At the r²SCANh level, La3BiO7 (Cmcm) shows a high-frequency dielectric constant of 4.30, a lowest Γ-point optical vibrational wavenumber of 63 cm⁻¹ and a highest optical phonon frequency for q → 0 including the nonanalytic term of 670 cm⁻¹.